Calculated properties

1. LiNbO3-type LiTaO₃, Mo substitutional on Ta (Mo_Ta): HSE06 (remark: a less sure level) zero-phonon transition energy for hole capture by the q = 0 defect 3.40 eV, Franck-Condon shift dFC for capture of a hole by a center of charge 0 1.09 eV, average phonon energy ⟨ħω⟩ for hole trapping at a defect of charge 0 83 meV, S (Huang–Rhys, lower bound) for h⁺ capture at q = 0 13.0, classical nonradiative hole-trapping barrier (defect charge 0 before capture) 1.23 eV, peak emission energy Eem for hole capture at charge 0 (if radiative) 2.32 eV
2. α-quartz SiO2 (space group P3221), Pt on Si's site: r²SCAN with HSE06 band edges ZPL of the conduction-band-to-defect transition (initial charge state 0) 4.07 eV, relaxation energy E_rel (electron capture, initial charge 0) 1.06 eV, mean phonon energy of the q → q − 1 electron-capture transition with q = 0 89 meV, HR factor S, lower limit (e⁻ capture, charge state 0) 11.9, classical barrier for electron capture by multiphonon emission at a center of charge 0 2.14 eV, free-to-bound emission linewidth at room temperature (electron capture in charge state 0) 0.75 eV